Calculated properties

Within r²SCAN, N occupying the oxygen site in underdense a-InGaZnO<sub>4</sub> (ρ = 4.75 g cm⁻³) (parent site O, CN = 4: Ga (1.86 Å), Zn (1.96, 2.00, 2.07 Å)) (remark: a learned potential made the glass; not checked against measurements, and a related check on crystals missed; one site in one model; the holes would rather be in the valence band) is found to have a trap level E<sub>t</sub> − E<sub>v</sub> (−/+) of -0.01 eV.

Within HSE06-D3(BJ)//r2SCAN+rVV10, the reaction O-SiMe2(NMe2)* + iPrOH → O-SiMe2(OiPr)* + HNMe2 (co-reactant's ligand exchange; following O-H* + SiMe2(NMe2)2 → O-SiMe2(NMe2)* + HNMe2; the grafted Si is bonded to one O of the surface) on α-cristobalite SiO<sub>2</sub>(101) with 4.9 Q3 silanols (single Si-OH) per nm² (slab model with a 1.63 nm² lateral cell) (remark: not checked against measurements) is found to have an E<sub>ads</sub> before reaction (negative = bound) of -0.95 eV, a net reaction energy including product desorption, from separated reactants to separated products of -0.41 eV, an energy of the separated products relative to the separated reactants, at the best site found of -0.45 eV, a ΔE<sub>rxn</sub> from the separated reactants to the adsorbed products, prior to desorption of -0.79 eV and an energy required to desorb the gaseous product of 0.38 eV.